Ga$_2$AlP$_3$ (space group P3m1, No. 156), ordering with P3m1 symmetry, 17% of pairs unlike by GFN1-xTB (tight binding) → relative energy vs. the P3m1 ordering with 33% heteroatomic pairs 11.55 meV atom⁻¹
GaAlN2 (space group P3m1), P3m1 order with 17% unlike pairs by LDA → relative energy vs. the P3m1 ordering with 33% heteroatomic pairs -0.269 meV atom⁻¹